When W substituting for Hf near the interface of amorphous HfO2 on single-layer WS2 (at a depth of 5.7 Å in amorphous HfO2 from interface 1, 6-fold coordinated by O) is calculated with HSE06+D3(BJ) (remark: one site in one model; shallow levels aren't counted), the stable charge with the Fermi level at the VBM of monolayer WS2 is 2 e and the stable charge with the Fermi level at the CBM of monolayer WS2 is 1 e.